Simulation summary

α-quartz SiO2(0001) with 9.7 F per nm², recoil ejection of F from the surface, 8.681 eV F recoil perpendicular to and away from the surface, outermost site, 1 F–Si surface bond, cell area 1.44 nm², 0 K, one run / r²SCAN molecular dynamics / peak pull-back force F_max(F): 5.00 eV/Å / outward normal displacement of F at peak force: 0.53 Å / exit angle relative to the surface normal as the fluorine breaks free: 29 degrees / parallel kinetic energy E∥ of F on clearing the surface: 0.22 eV / kinetic energy of the substrate when F clears the surface: 0.42 eV / max. displacement in the slab as the F gets clear: 0.58 Å
Si-I, As_Si–Pt_Si complex, charge 0, spin 1/2, about Cs symmetry, nucleus: Pt with 3 Si at 2.31 to 2.33 Å and 1 As at 2.43 Å, part of the defect and with the most spin / r²SCAN on HSE06 geometries (remark: transition-metal guests' couplings missed their lab check; much of the isotropic part may be the PAW potential's error; the orbital term is left out, and may be large; in a test radical the isotropic part was over 25% off the all-electron value) / ¹⁹⁵Pt isotropic hyperfine constant: -385 MHz
reaction Ru(EtCp)* → Ru* + (EtCp)* on Al-terminated RuAl(100) / RPBE//rev-vdW-DF2 (remark: no saddle, and the path may rise further) / top of the proposed energy profile, referenced to the adsorbed reactant: 1.68 eV
amorphous In-Ga oxide (In:Ga = 1:1), In atom (bonded to 5 O; 3.29 Å from the defect) at interstitial H (charge +1; as a hydroxyl; nearest metals Ga at 2.4 Å, In at 2.7 Å, Ga at 2.8 Å, In at 2.9 Å and In at 3.1 Å) / r2SCAN (remark: such values missed their lab check, which had only other elements; a learned potential made the glass; includes a lasting rearrangement of the glass) / ¹¹⁵In C_Q: 162 MHz / asymmetry ηQ of the quadrupole coupling tensor: 0.66
cubic BN in #216, Ni_i, uncharged defects, concentration 1×10^20 cm^-3 / HSE06 (partly with r²SCAN force constants) + T-matrix and Boltzmann transport (remark: the same calculation in r2SCAN missed its lab check) / lattice thermal conductivity κL at 200 K: 263 W/m-K / lattice thermal conductivity κL at 400 K: 224 W/m-K / lattice thermal conductivity κL at 600 K: 210 W/m-K
anatase TiO2 co-doped with 1 Sr on Ti and 2 F on O sites per 16 formula units, most stable of the configurations tested, unstressed / HSE06 on r²SCAN+rVV10 geometries (remark: the same calculation in r2SCAN+rVV10 missed its lab check; the rutile cell can't hold a distortion that may lower it; these methods wrongly put other TiO2 phases below rutile) / ΔE vs. rutile: -160.0 meV per formula unit
reaction Ir(MeCp)* → Ir* + (MeCp)* on Ir(211) / RPBE//rev-vdW-DF2 (remark: this method puts whole depositions too far uphill) / ΔE of reaction with adsorbates at infinite separation: 0.18 eV
hydroxylated (-111) surface of monoclinic HfO2 with 2.3 terminal OH/nm² and 2.3 bridging OH/nm², band of the rock of CH3 bonded to Si (mixed with the antisymmetric Si-C stretch of CH3 bonded to Si; the 3rd highest in wavenumber of 3 such; 3 modes per cell) at the reacting site after the step O-H* + SiMe3(NMe2) → O-SiMe3* + HNMe2, cell area 1.3 nm² / r²SCAN+rVV10 (remark: not checked against measurements; the product may have lower forms) / IR band intensity per simulation cell (electric field along the surface normal): 0.4 km/mol